First-principles data

transition-state theory with Eckart tunneling on PBE0-D3(BJ)//ωB97X-D3(BJ) run on reaction WBr5(g) + SiH2Cl2(g) → W(SiHCl2)Br4(g) + HBr(g) (remark: not checked against measurements; strong spin-orbit coupling is left out) finished: base-10 logarithm of the limiting high-pressure rate constant k_∞ in cm³ molecule⁻¹ s⁻¹ at 100 °C = -28.1, base-10 logarithm of the limiting high-pressure rate constant k_∞ in cm³ molecule⁻¹ s⁻¹ at 200 °C = -25.3, base-10 logarithm of the limiting high-pressure rate constant k_∞ in cm³ molecule⁻¹ s⁻¹ at 300 °C = -23.5, base-10 logarithm of the limiting high-pressure rate constant k_∞ in cm³ molecule⁻¹ s⁻¹ at 400 °C = -22.2
transition-state theory with Eckart tunneling on PW6B95-D3(BJ)//ωB97X-D3(BJ) run on the gas-phase reaction Hf(CH3O)3Cp + SiH(NH2)3 → HfH(CH3O)2Cp + Si(NH2)3(OCH3), second reactant: a molecular model of a hydride on nitride; surface modeled: silicon nitride (remark: not checked against measurements; another of the model's groups binds in the highest saddle, which may lie too low; overstated, as the saddle lies below the reactants) finished: base-10 logarithm of the limiting high-pressure rate constant k_∞ in cm³ molecule⁻¹ s⁻¹ at 200 °C = -16.6
transition-state theory with Eckart tunneling on r2SCAN-D4//ωB97X-D3(BJ) run on reaction Mo(CH2CHCH2)4(g) + SiH4(g) → Mo(CH2CHCH2)3(SiH3)(g) + CH3CHCH2(g) (remark: not checked against measurements; part of the path wasn't followed, so the barrier may be higher) finished: base-10 logarithm of the limiting high-pressure rate constant k_∞ in cm³ molecule⁻¹ s⁻¹ at 100 °C = -26.9, base-10 logarithm of the limiting high-pressure rate constant k_∞ in cm³ molecule⁻¹ s⁻¹ at 200 °C = -23.9, base-10 logarithm of the limiting high-pressure rate constant k_∞ in cm³ molecule⁻¹ s⁻¹ at 300 °C = -21.9, base-10 logarithm of the limiting high-pressure rate constant k_∞ in cm³ molecule⁻¹ s⁻¹ at 400 °C = -20.5
transition-state theory with Eckart tunneling on ωB97M-V//ωB97X-D3(BJ) run on protonolysis reaction PtF6 + CH3C(O)OH → Pt(CH3C(O)O)F5 + HF in the gas phase (remark: this method missed its lab check on rates; overstated, as the saddle lies below the reactants; strong spin-orbit coupling is left out) finished: base-10 logarithm of the limiting high-pressure rate constant k_∞ in cm³ molecule⁻¹ s⁻¹ at 100 °C = -10.0, base-10 logarithm of the limiting high-pressure rate constant k_∞ in cm³ molecule⁻¹ s⁻¹ at 200 °C = -10.5, base-10 logarithm of the limiting high-pressure rate constant k_∞ in cm³ molecule⁻¹ s⁻¹ at 300 °C = -10.7, base-10 logarithm of the limiting high-pressure rate constant k_∞ in cm³ molecule⁻¹ s⁻¹ at 400 °C = -10.9
transition-state theory with Eckart tunneling on PBE0-D3(BJ)//ωB97X-D3(BJ) run on the gas-phase protolysis Si(CH3)2(OCH3)2 + CH3OH → Si(CH3)(OCH3)3 + CH4 (remark: the same calculation in ωB97M-V missed its lab check on rates) finished: base-10 logarithm of the limiting high-pressure rate constant k_∞ in cm³ molecule⁻¹ s⁻¹ at 100 °C = -37.6, base-10 logarithm of the limiting high-pressure rate constant k_∞ in cm³ molecule⁻¹ s⁻¹ at 200 °C = -32.9, base-10 logarithm of the limiting high-pressure rate constant k_∞ in cm³ molecule⁻¹ s⁻¹ at 300 °C = -29.8, base-10 logarithm of the limiting high-pressure rate constant k_∞ in cm³ molecule⁻¹ s⁻¹ at 400 °C = -27.6
transition-state theory with Eckart tunneling on r2SCAN-D4//ωB97X-D3(BJ) run on gas-phase conversion of Ga(CH3)F2 to GaF3 via protonolysis by HF with release of CH4 (remark: the same calculation in ωB97M-V missed its lab check on rates) finished: base-10 logarithm of the limiting high-pressure rate constant k_∞ in cm³ molecule⁻¹ s⁻¹ at 100 °C = -17.3, base-10 logarithm of the limiting high-pressure rate constant k_∞ in cm³ molecule⁻¹ s⁻¹ at 200 °C = -16.4, base-10 logarithm of the limiting high-pressure rate constant k_∞ in cm³ molecule⁻¹ s⁻¹ at 300 °C = -15.8, base-10 logarithm of the limiting high-pressure rate constant k_∞ in cm³ molecule⁻¹ s⁻¹ at 400 °C = -15.4
transition-state theory with Eckart tunneling on CCSD(T)//ωB97X-D3(BJ) run on gas-phase conversion of SiHI2NH2 to SiI2(NH2)2 via protonolysis by NH3 with release of H2 (remark: the same calculation in ωB97M-V missed its lab check on rates; its basis overbinds saddles with such heavy atoms, so the barrier is probably too low) finished: base-10 logarithm of the limiting high-pressure rate constant k_∞ in cm³ molecule⁻¹ s⁻¹ at 100 °C = -32.5, base-10 logarithm of the limiting high-pressure rate constant k_∞ in cm³ molecule⁻¹ s⁻¹ at 200 °C = -28.8, base-10 logarithm of the limiting high-pressure rate constant k_∞ in cm³ molecule⁻¹ s⁻¹ at 300 °C = -26.3, base-10 logarithm of the limiting high-pressure rate constant k_∞ in cm³ molecule⁻¹ s⁻¹ at 400 °C = -24.5
transition-state theory with Eckart tunneling on PW6B95-D3(BJ)//ωB97X-D3(BJ) run on gas-phase reaction Mo(MeCp)(CO)(NO) + Si(CH3)(OSiH3)3 → Mo(Si(OSiH3)3)(MeCp)(CH3)(CO)(NO), second reactant: a molecular model of a methyl; surface modeled: a low-k organosilicate (remark: not checked against measurements; part of the path wasn't followed, so the barrier may be higher; overstated, as the saddle lies below the reactants; the pair may be trapped as a complex) finished: base-10 logarithm of the limiting high-pressure rate constant k_∞ in cm³ molecule⁻¹ s⁻¹ at 100 °C = -15.6, base-10 logarithm of the limiting high-pressure rate constant k_∞ in cm³ molecule⁻¹ s⁻¹ at 200 °C = -16.0, base-10 logarithm of the limiting high-pressure rate constant k_∞ in cm³ molecule⁻¹ s⁻¹ at 300 °C = -16.1, base-10 logarithm of the limiting high-pressure rate constant k_∞ in cm³ molecule⁻¹ s⁻¹ at 400 °C = -16.2
transition-state theory with Eckart tunneling on r2SCAN-D4//ωB97X-D3(BJ) run on the gas-phase reaction MoH2Cp2 + Si(OCH3)(OSiH3)3 → MoH(OSi(OSiH3)3)Cp2 + CH4, second reactant: a molecular model of a methoxy group; surface modeled: silica (remark: not checked against measurements) finished: base-10 logarithm of the limiting high-pressure rate constant k_∞ in cm³ molecule⁻¹ s⁻¹ at 100 °C = -51.4, base-10 logarithm of the limiting high-pressure rate constant k_∞ in cm³ molecule⁻¹ s⁻¹ at 200 °C = -44.2, base-10 logarithm of the limiting high-pressure rate constant k_∞ in cm³ molecule⁻¹ s⁻¹ at 300 °C = -39.4, base-10 logarithm of the limiting high-pressure rate constant k_∞ in cm³ molecule⁻¹ s⁻¹ at 400 °C = -36.0
transition-state theory with Eckart tunneling on r2SCAN-D4//ωB97X-D3(BJ) run on gas-phase abstraction Si(CH3)3(N(CH3)2) + Cl → Si(CH2)(CH3)2(N(CH3)2) + HCl (remark: overstated, as the saddle lies below the reactants) finished: base-10 logarithm of the limiting high-pressure rate constant k_∞ in cm³ molecule⁻¹ s⁻¹ at 100 °C = -9.4, base-10 logarithm of the limiting high-pressure rate constant k_∞ in cm³ molecule⁻¹ s⁻¹ at 200 °C = -9.3, base-10 logarithm of the limiting high-pressure rate constant k_∞ in cm³ molecule⁻¹ s⁻¹ at 300 °C = -9.3, base-10 logarithm of the limiting high-pressure rate constant k_∞ in cm³ molecule⁻¹ s⁻¹ at 400 °C = -9.3
transition-state theory with Eckart tunneling on ωB97M-V//ωB97X-D3(BJ) run on gas-phase formation of MoO2ClF and SiClF3 from MoO2Cl2 and SiF4 via ligand exchange (remark: not checked against measurements) finished: base-10 logarithm of the limiting high-pressure rate constant k_∞ in cm³ molecule⁻¹ s⁻¹ at 100 °C = -28.7, base-10 logarithm of the limiting high-pressure rate constant k_∞ in cm³ molecule⁻¹ s⁻¹ at 200 °C = -25.8, base-10 logarithm of the limiting high-pressure rate constant k_∞ in cm³ molecule⁻¹ s⁻¹ at 300 °C = -23.8, base-10 logarithm of the limiting high-pressure rate constant k_∞ in cm³ molecule⁻¹ s⁻¹ at 400 °C = -22.4
transition-state theory with Eckart tunneling on PW6B95-D3(BJ)//ωB97X-D3(BJ) (ωB97X-V for some structures) run on bimolecular gas-phase addition step HF + WOF4 → W(OH)F5 (remark: not checked against measurements; may be far slower at low pressure) finished: base-10 logarithm of the limiting high-pressure rate constant k_∞ in cm³ molecule⁻¹ s⁻¹ at 100 °C = -21.8, base-10 logarithm of the limiting high-pressure rate constant k_∞ in cm³ molecule⁻¹ s⁻¹ at 200 °C = -20.0, base-10 logarithm of the limiting high-pressure rate constant k_∞ in cm³ molecule⁻¹ s⁻¹ at 300 °C = -18.8, base-10 logarithm of the limiting high-pressure rate constant k_∞ in cm³ molecule⁻¹ s⁻¹ at 400 °C = -17.9